Simulation summary

Crystal; System; Method; Remark; Result
C₂H₅-precovered Mo(110) (3.6 C₂H₅ per nm²) with adsorbed MoO₂F₂; slab area 1.12 × 10⁻¹⁴ cm² per cell; r2SCAN+rVV10//rev-vdW-DF2; the same calculation in rev-vdW-DF2 missed its lab check on clean surfaces; Ead (negative = bound) -4.45 eV
CH₃CH(CH₃)OH on Ir(111) in the presence of preadsorbed acac (3.1 ligands/nm²); 1.61 nm² cell, acac: acetylacetonate; rev-vdW-DF2; "this method missed its lab check on clean surfaces; the layer has a lower arrangement that the search missed; the search may have missed a lower arrangement of the layer"; Ead (negative = bound) -0.53 eV
C₂H₅-precovered Ru(0001) (4.9 C₂H₅ per nm²) with adsorbed CH₃CH₂I; slab area 1.02 × 10⁻¹⁴ cm² per cell; optB88-vdW//rev-vdW-DF2; "the same calculation in rev-vdW-DF2 missed its lab check on clean surfaces; the layer has a lower arrangement that the search missed; the search may have missed a lower arrangement of the layer"; "Ead (negative = bound) -0.91 eV; shift in adsorption energy vs. the clean surface (positive if weaker) 0.49 eV"